{"formula": "bare CoSi₂(111) slab whose topmost trilayer is Si–Co–Si", "case": "surface Co atom (bonded to 7 Si, and to Cl of the adsorbate; 0.5 Å below the adsorbate-free surface's top heavy atom; one of 2 alike) beside intact adsorbed MoCl5, 0.91 nm⁻² coverage", "xc": "r2SCAN ΔSCF on r2SCAN+rVV10 geometries", "remark": "its lab check passed, but had no case like this; its calibration, in a metal, may not carry over; at best metastable, as a reacted form is lower", "Co 2p3/2 binding energy (referenced to the Fermi level, calibrated to one measured line) [eV]": 778.26}